DFT results

| formula | symmetry | system | functional | result |
|---|---|---|---|---|
| rhombohedral Ag₃NO₃Se | R3c, rhombohedral | antimony substitutional on selenium, sublattice concentration 1/4 | r²SCAN+rVV10 | computed widest DOS gap near the Fermi level EF 0.644 eV; computed E_LUMO − E_HOMO 0.000 eV |
| orthorhombic BaCu₂HfSe₄ | I222, orthorhombic | - | HSE06 | a-axis length 6.480 Å; cell parameter along the b axis 7.896 Å; unit-cell edge length c 8.603 Å; crystal density 5.726 g/cc; average distance from each atom to its closest neighbor 2.486 Å; shortest interatomic distance 2.320 Å |
| tetragonal HfTa₃Mn₂Au₁₈ | I4mm, tetragonal | - | r2SCAN | crystal density 17.10 g/cc; average distance from each atom to its closest neighbor 2.899 Å; a-axis length 5.865 Å; unit-cell edge length c 24.71 Å; avg. distance from Hf to its 12 NNs 2.934 Å; avg. distance from Ta to its 12 NNs 2.922 Å |
| rhombohedral BaB₂VO₆ | R-3, rhombohedral | zinc substitutional on boron, sublattice concentration 1/8 | r²SCAN+rVV10 | M_tot per cell 3 μB; largest atomic spin magnetic moment 0.921 μB |
| Si5GeSn4 | I-4m2 | neutral Si-on-Sn antisite (site 1 of 2), 30-atom cell | r2SCAN | average outward displacement of the defect's nearest neighbors -0.179 Å; largest host-atom relaxation distance 0.191 Å |
| monoclinic ScAg₈Zn₄ | C2/m, monoclinic | neutral vacant silver site (12-fold site), 26 atoms/cell | r²SCAN+rVV10+SOC | average DOS within approximately ±0.4 eV of the Fermi level 0.412 states/eV per atom |
| monoclinic LaSc₃Al₈ | Cm, monoclinic | neutral lanthanum-on-scandium antisite defect (next to 12 Al and 4 Sc), 36 atoms/cell | HSE06 | average DOS within approximately ±0.4 eV of the Fermi level 0.453 states/eV per atom |
| (100)-oriented orthorhombic InAl₄P₂As₃ surface | Imm2, orthorhombic | 4.0 Å thick film | PBEsol | electron affinity 3.70 eV |